DFT results

When a B dopant on a C site next to a S dopant on a C site (BC–SC) in 4H-silicon carbide in P6_3mc (4H structure, net charge +1, on one carbon site having 4 silicon atoms 1.89 Å away and another having 4 between 1.88 and 1.90 Å away) is calculated with r²SCAN, the QTAIM charge of a single Si atom 1.3 Å away from the defect centre is 2.51 e, the average Bader charge of 2 Si atoms 2.5 Å from the defect center is 2.57 e, the average Bader charge of 2 Si atoms 2.7 Å from the defect center is 2.72 e, the QTAIM charge of a single Si atom 3.3 Å away from the defect centre is 2.57 e, the average Bader charge of 2 C atoms 3.5 Å from the defect center is -2.72 e and the QTAIM charge of a single Si atom 3.6 Å away from the defect centre is 2.71 e.
When a surface Si atom (bonded to 4 Ni, and to N of the adsorbate; level with the adsorbate-free surface's top heavy atom) beside intact adsorbed pyrrole on bare NiSi (010) substrate (Pnma axes, b < a, c) (surface concentration Γ = 0.89 nm⁻²) is calculated with r²SCAN on r²SCAN+rVV10 geometries (remark: the thin slab distorts; the surface is metastable, as it has a lower form), the atoms-in-molecules (AIM) charge on Si in the ground state is 0.81 e and the Bader charge on core-ionised Si, counting the hole's positive charge is 0.10 e.
When a Si atom (bonded to 3 O and C) of intact adsorbed (3-aminopropyl)triethoxysilane on amorphous SiO2 with 4.1 F atoms/nm² (surface concentration Γ = 0.69 nm⁻²) is calculated with r²SCAN on r²SCAN+rVV10 geometries (remark: one small patch, and a learned potential made the glass; the surface is metastable, as it has a lower form), the atoms-in-molecules (AIM) charge on Si in the ground state is 3.09 e, the Bader charge on core-ionised Si, counting the hole's positive charge is 2.93 e and the extra electrons in the adsorbate's Bader volumes with the core hole relative to the ground state (overestimate of charge transfer) is 0.07.
We ran r²SCAN on r²SCAN+rVV10 geometries on a Si atom (bonded to 3 C and Cl) of intact adsorbed SiMe3Cl on clean hexagonal La2O3(0001) (surface concentration Γ = 0.83 nm⁻²) (remark: at best metastable, as a reacted form is lower) and found that its atoms-in-molecules (AIM) charge on Si in the ground state is 2.80 e.
We ran r²SCAN on r²SCAN+rVV10 geometries on a surface Si atom (bonded to 3 Si, and to B of the adsorbate; 1.2 Å below the adsorbate-free surface's top heavy atom) beside reacted BCl3 (split into BCl2 (on Si) and Cl (on Si)) on clean Si(111) 2×2, adatom/rest-atom reconstructed (surface concentration Γ = 0.65 nm⁻²) (remark: the real surface's full reconstruction is left out; other products may be lower) and found that its atoms-in-molecules (AIM) charge on Si in the ground state is 0.53 e and its Bader charge on core-ionised Si, counting the hole's positive charge is -1.10 e.
We ran r²SCAN on r²SCAN+rVV10 geometries on a Si atom (bonded to H and 3 C, and to Hf of the surface) of intact adsorbed SiHMe3 on bare (001) surface of monoclinic HfO2 (surface concentration Γ = 0.95 nm⁻²) (remark: the surface is metastable, as it has a lower form; at best metastable, as a reacted form is lower) and found that its atoms-in-molecules (AIM) charge on Si in the ground state is 2.75 e, its Bader charge on core-ionised Si, counting the hole's positive charge is 1.80 e and its extra electrons in the adsorbate's Bader volumes with the core hole relative to the ground state (overestimate of charge transfer) is 0.14.
We ran r²SCAN on a Hf dopant on a Si site next to a N vacancy defect (HfSi–VN) in β-silicon nitride (charge -3, on the N site with 3 Si at 1.73 to 1.74 Å, atom: Si with 3 N at 1.82 to 1.84 Å, 1.6 Å from the defect) (remark: the vacancy's electrons may be shared out unevenly) and found that its QTAIM atomic charge of Si in the ground state is 1.66 e and its Bader charge difference Δq of Si (defective minus pristine crystal) is -1.42 e.